orthorhombic Mn₂WB₄ in No. 71 / MS-PBEl / density of states within about 0.2 eV of the Fermi energy 0.283 states/eV per atom / spin polarization near the Fermi level -31.77 % / largest atomic spin magnetic moment 1.945 Bohr magnetons
monoclinic Hg₂Ge₂Sb₃P in No. 5 / PBEsol / density of states within about 0.2 eV of the Fermi energy 0.054 states/eV per atom
monoclinic Sc₃SiCP₂N in No. 6 / MGGAC / density of states within about 0.2 eV of the Fermi energy 0.043 states/eV per atom
cubic Cu₃AsSe₄ in No. 215, -3% [001] uniaxial strain, lateral dimensions fixed / HSE06 / density of states within about 0.2 eV of the Fermi energy 0.151 states/eV per atom